[r2SCAN] monoclinic La2Nb2N5 [C2/m]: minimum Nb–N interatomic distance = 1.88 Å, minimum La–N interatomic distance = 2.49 Å
[r2SCAN] MgHfZnIn [Pmmm]: minimum Hf–Zn interatomic distance = 2.98 Å, minimum Mg–In interatomic distance = 2.98 Å
[r2SCAN+U] triclinic Cr2SnV3(PO4)6 [P1]: minimum P–O interatomic distance = 1.50 Å, minimum V–O interatomic distance = 1.92 Å, minimum Sn–O interatomic distance = 1.97 Å, minimum Cr–O interatomic distance = 2.06 Å
[r2SCAN+rVV10] monoclinic C16H24Cl4N2Pd [C2]: minimum N–H interatomic distance = 1.03 Å, minimum H–C interatomic distance = 1.08 Å, C–C nearest-neighbor distance = 1.39 Å, minimum H–Cl interatomic distance = 2.25 Å, minimum Pd–Cl interatomic distance = 2.31 Å
[r2SCAN+U] Mg14FeVO16 [Pmmm]: minimum Mg–O interatomic distance = 2.05 Å, minimum Fe–O interatomic distance = 2.08 Å, minimum V–O interatomic distance = 2.12 Å
[r2SCAN+rVV10] orthorhombic Sr3IBr5 [Cmmm]: minimum Sr–Br interatomic distance = 3.01 Å, minimum Sr–I interatomic distance = 3.22 Å
[r2SCAN+rVV10] tetragonal La2RhBi4 [P-4m2]: minimum Rh–Bi interatomic distance = 2.67 Å, minimum La–Rh interatomic distance = 3.23 Å, Bi–Bi nearest-neighbor distance = 3.27 Å
[r2SCAN] tetragonal ZrMn2Al5 [I4/mmm]: minimum Mn–Al interatomic distance = 2.56 Å, minimum Zr–Al interatomic distance = 2.81 Å
[r2SCAN] cubic Ti3InH [Pm-3m]: minimum Ti–H interatomic distance = 2.09 Å, minimum Ti–In interatomic distance = 2.95 Å
[r2SCAN] orthorhombic La4RuSn3 [Pmm2]: minimum La–Ru interatomic distance = 2.30 Å, minimum Ru–Sn interatomic distance = 2.92 Å, Sn–Sn nearest-neighbor distance = 2.95 Å, minimum La–Sn interatomic distance = 3.19 Å
[r2SCAN] tetragonal Mg3Pt4Sn [I4/mmm]: minimum Mg–Pt interatomic distance = 2.76 Å, minimum Pt–Sn interatomic distance = 2.79 Å
[r2SCAN] tetragonal MnNi5Ga2 [I4/mmm]: minimum Ni–Ga interatomic distance = 2.47 Å, minimum Mn–Ni interatomic distance = 2.52 Å, Ni–Ni nearest-neighbor distance = 2.52 Å
[r2SCAN+rVV10] orthorhombic K2AuH [Cmcm]: minimum K–H interatomic distance = 2.70 Å, Au–Au nearest-neighbor distance = 2.85 Å
[r2SCAN] tetragonal Ca5MgZn [P4/mmm]: minimum Ca–Zn interatomic distance = 3.14 Å, minimum Ca–Mg interatomic distance = 3.67 Å
[r2SCAN] hexagonal La3Rh2In3Ge [P-62m]: minimum In–Ge interatomic distance = 2.91 Å, minimum Rh–In interatomic distance = 2.91 Å, minimum La–Rh interatomic distance = 3.14 Å
[r2SCAN+U+rVV10] orthorhombic C4H6FeO6 [P212121]: minimum H–O interatomic distance = 0.98 Å, minimum H–C interatomic distance = 1.09 Å, minimum C–O interatomic distance = 1.25 Å, minimum Fe–O interatomic distance = 2.04 Å
[r2SCAN] triclinic Rb2CuPu3O12 [P-1]: minimum Pu–O interatomic distance = 1.81 Å, minimum Cu–O interatomic distance = 1.91 Å, minimum Rb–O interatomic distance = 3.00 Å
[r2SCAN+rVV10] monoclinic CaPtCl6 [C2/c]: minimum Pt–Cl interatomic distance = 2.32 Å, minimum Ca–Cl interatomic distance = 2.83 Å
[r2SCAN+rVV10] monoclinic TlCuSbBr6 [C2]: minimum Cu–Br interatomic distance = 2.44 Å, minimum Sb–Br interatomic distance = 2.68 Å, minimum Tl–Br interatomic distance = 3.19 Å
[r2SCAN] Hf3Cr2Ga6 [Pmmn]: minimum Cr–Ga interatomic distance = 2.56 Å, Ga–Ga nearest-neighbor distance = 2.58 Å, minimum Hf–Ga interatomic distance = 2.72 Å
[r2SCAN] monoclinic Ti8Mo2Rh [C2/m]: minimum Ti–Mo interatomic distance = 2.50 Å, minimum Ti–Rh interatomic distance = 2.56 Å, Ti–Ti nearest-neighbor distance = 2.66 Å
[r2SCAN+rVV10] monoclinic RbTiICl4 [C2/m]: minimum Ti–Cl interatomic distance = 2.21 Å, minimum Ti–I interatomic distance = 2.82 Å, minimum Rb–Cl interatomic distance = 3.26 Å
[r2SCAN] hexagonal Li3Ta7O19 [P63/m]: minimum Li–O interatomic distance = 1.87 Å, minimum Ta–O interatomic distance = 1.91 Å
[r2SCAN+rVV10] monoclinic Fr2VTeSe2 [C2/m]: minimum V–Se interatomic distance = 2.27 Å, minimum V–Te interatomic distance = 2.51 Å, minimum Fr–Se interatomic distance = 3.67 Å